First-principles data

HSE06 + SOC predicts that the Si0.09375Ge0.90625/Zn0.375Mg0.625S0.5Se0.3125Te0.1875 interface, pseudomorphic on GaAs(110) has an Ev(Si0.09375Ge0.90625) - Ev(Zn0.375Mg0.625S0.5Se0.3125Te0.1875) of 1.81 eV, a computed band gap Eg of Si0.09375Ge0.90625 of 0.745 eV and a computed band gap Eg of Zn0.375Mg0.625S0.5Se0.3125Te0.1875 of 2.83 eV.

HSE06 + SOC gives the AlAs/Zn0.4375Cd0.5625S interface, pseudomorphic on Ge(110) an Ev(AlAs) - Ev(Zn0.4375Cd0.5625S) of 1.14 eV, a computed band gap Eg of AlAs of 1.97 eV and a computed band gap Eg of Zn0.4375Cd0.5625S of 2.50 eV.

a dielectric-dependent hybrid + SOC predicts that the β-In0.25Ga1.75O3/β-Al0.75Ga1.25O3 interface, pseudomorphic on β-Ga2O3(010) (remark: this method failed a lab check: barrier for holes) has an Ev(β-In0.25Ga1.75O3) - Ev(β-Al0.75Ga1.25O3) of -0.0742 eV.

HSE06 + SOC predicts that the Al0.125Ga0.875N/Al0.375Ga0.625N interface, pseudomorphic on GaN(10−10) (remark: this method failed a lab check: barrier for holes) has an Ev(Al0.125Ga0.875N) - Ev(Al0.375Ga0.625N) of 0.159 eV.

HSE06 + SOC gives the Ge/In0.3125Ga0.6875As interface, pseudomorphic on GaAs(110) an Ev(Ge) - Ev(In0.3125Ga0.6875As) of 0.394 eV, a computed band gap Eg of Ge of 0.711 eV and a computed band gap Eg of In0.3125Ga0.6875As of 0.901 eV.

HSE06 + SOC predicts that the Hg0.25Mg0.75S0.875Te0.125/GaAs0.3125P0.0625Sb0.625 interface, pseudomorphic on InP(110) has an Ev(Hg0.25Mg0.75S0.875Te0.125) - Ev(GaAs0.3125P0.0625Sb0.625) of -1.62 eV, a computed band gap Eg of Hg0.25Mg0.75S0.875Te0.125 of 2.18 eV and a computed band gap Eg of GaAs0.3125P0.0625Sb0.625 of 0.682 eV.

a dielectric-dependent hybrid + SOC gives the BaSnO3/BaHf0.5Ti0.5O3 interface, pseudomorphic on BaHf0.5Ti0.5O3(001) an Ev(BaSnO3) - Ev(BaHf0.5Ti0.5O3) of -0.455 eV, a computed band gap Eg of BaSnO3 of 3.26 eV and a computed band gap Eg of BaHf0.5Ti0.5O3 of 4.22 eV.

a dielectric-dependent hybrid + SOC predicts that the CaSn0.5Ti0.5O3/Ca0.5Pb0.5Sn0.5Ti0.5O3 interface, pseudomorphic on SrTiO3(001) has an Ev(CaSn0.5Ti0.5O3) - Ev(Ca0.5Pb0.5Sn0.5Ti0.5O3) of -1.58 eV, a computed band gap Eg of CaSn0.5Ti0.5O3 of 5.27 eV and a computed band gap Eg of Ca0.5Pb0.5Sn0.5Ti0.5O3 of 3.42 eV.

a dielectric-dependent hybrid + SOC predicts that the BiAl0.5Lu0.5O3/KNbO3 interface, pseudomorphic on K0.5Na0.5SbO3(001) has an Ev(BiAl0.5Lu0.5O3) - Ev(KNbO3) of 0.426 eV, a computed band gap Eg of BiAl0.5Lu0.5O3 of 3.41 eV and a computed band gap Eg of KNbO3 of 2.99 eV.

HSE06 + SOC gives the In0.125Al0.625Ga0.25N/GaN interface, pseudomorphic on GaN(0001) (remark: this method failed a lab check: barrier for holes) an Ev(In0.125Al0.625Ga0.25N) - Ev(GaN) of -0.261 eV.

a dielectric-dependent hybrid + SOC gives the PbHf0.75Sn0.25O3/La0.5Y0.5ScO3 interface, pseudomorphic on LaScO3(001) an Ev(PbHf0.75Sn0.25O3) - Ev(La0.5Y0.5ScO3) of 0.632 eV, a computed band gap Eg of PbHf0.75Sn0.25O3 of 3.54 eV and a computed band gap Eg of La0.5Y0.5ScO3 of 6.18 eV.

a dielectric-dependent hybrid + SOC predicts that the La0.5Bi0.5InO3/KTaO3 interface, pseudomorphic on SrSnO3(001) has an Ev(La0.5Bi0.5InO3) - Ev(KTaO3) of 0.685 eV, a computed band gap Eg of La0.5Bi0.5InO3 of 4.02 eV and a computed band gap Eg of KTaO3 of 3.66 eV.

HSE06 + SOC gives the In0.4375Al0.4375Ga0.125As0.5P0.125Sb0.375/Hg0.25Zn0.5625Cd0.1875S0.375Te0.625 interface, pseudomorphic on InP(110) an Ev(In0.4375Al0.4375Ga0.125As0.5P0.125Sb0.375) - Ev(Hg0.25Zn0.5625Cd0.1875S0.375Te0.625) of 0.357 eV, a computed band gap Eg of In0.4375Al0.4375Ga0.125As0.5P0.125Sb0.375 of 1.11 eV and a computed band gap Eg of Hg0.25Zn0.5625Cd0.1875S0.375Te0.625 of 1.19 eV.

a dielectric-dependent hybrid + SOC gives β-Al0.75In0.5Ga0.75O3/β-Al0.5Ga1.5O3 on β-Al0.5Ga1.5O3(010) (remark: this method failed a lab check: barrier for holes) an Ev(β-Al0.75In0.5Ga0.75O3) - Ev(β-Al0.5Ga1.5O3) of 0.0391 eV.

HSE06 + SOC gives the GaAs0.25Sb0.75/In0.1875Al0.5Ga0.3125As0.3125Sb0.6875 interface, pseudomorphic on InP(001) an Ev(GaAs0.25Sb0.75) - Ev(In0.1875Al0.5Ga0.3125As0.3125Sb0.6875) of 0.229 eV, a computed band gap Eg of GaAs0.25Sb0.75 of 0.634 eV and a computed band gap Eg of In0.1875Al0.5Ga0.3125As0.3125Sb0.6875 of 1.19 eV.

HSE06 + SOC predicts that the CdS0.1875Se0.8125/In0.8125Ga0.1875P0.75Sb0.25 interface, pseudomorphic on GaSb(110) has an Ev(CdS0.1875Se0.8125) - Ev(In0.8125Ga0.1875P0.75Sb0.25) of -0.984 eV, a computed band gap Eg of CdS0.1875Se0.8125 of 1.44 eV and a computed band gap Eg of In0.8125Ga0.1875P0.75Sb0.25 of 0.454 eV.

HSE06 + SOC predicts that Si0.09375Ge0.90625/Hg0.375Zn0.625S on Ge(110) has an Ev(Si0.09375Ge0.90625) - Ev(Hg0.375Zn0.625S) of 1.51 eV, a computed band gap Eg of Si0.09375Ge0.90625 of 0.749 eV and a computed band gap Eg of Hg0.375Zn0.625S of 1.80 eV.

a dielectric-dependent hybrid + SOC predicts that β-Al0.5In0.5GaO3/β-Ga2O3 on β-Al0.5In0.5GaO3(010) (remark: this method failed a lab check: barrier for holes) has an Ev(β-Al0.5In0.5GaO3) - Ev(β-Ga2O3) of 0.131 eV.

a dielectric-dependent hybrid + SOC gives the KTaO3/CaZrO3 interface, pseudomorphic on CaZrO3(001) an Ev(KTaO3) - Ev(CaZrO3) of 0.322 eV, a computed band gap Eg of KTaO3 of 3.73 eV and a computed band gap Eg of CaZrO3 of 6.16 eV.

a dielectric-dependent hybrid + SOC predicts that CaSnO3/SrTi0.5Ge0.5O3 on SrTiO3(001) has an Ev(CaSnO3) - Ev(SrTi0.5Ge0.5O3) of -0.795 eV, a computed band gap Eg of CaSnO3 of 5.19 eV and a computed band gap Eg of SrTi0.5Ge0.5O3 of 4.63 eV.

a dielectric-dependent hybrid + SOC gives β-Al1.5Ga0.5O3/β-Ga2O3 on β-AlGaO3(010) (remark: this method failed a lab check: barrier for holes) an Ev(β-Al1.5Ga0.5O3) - Ev(β-Ga2O3) of -0.145 eV.

a dielectric-dependent hybrid + SOC predicts that the β-Ga2O3/β-Al0.75In0.25GaO3 interface, pseudomorphic on β-Al0.75In0.25GaO3(010) (remark: this method failed a lab check: barrier for holes) has an Ev(β-Ga2O3) - Ev(β-Al0.75In0.25GaO3) of -0.0204 eV.

a dielectric-dependent hybrid + SOC gives the Sr0.5Ca0.5TiO3/PbHf0.5Ti0.5O3 interface, pseudomorphic on AgNbO3(001) an Ev(Sr0.5Ca0.5TiO3) - Ev(PbHf0.5Ti0.5O3) of -0.918 eV, a computed band gap Eg of Sr0.5Ca0.5TiO3 of 3.63 eV and a computed band gap Eg of PbHf0.5Ti0.5O3 of 3.17 eV.

HSE06 + SOC gives Ge/In0.625Al0.375P on GaAs(110) an Ev(Ge) - Ev(In0.625Al0.375P) of 1.16 eV, a computed band gap Eg of Ge of 0.711 eV and a computed band gap Eg of In0.625Al0.375P of 2.08 eV.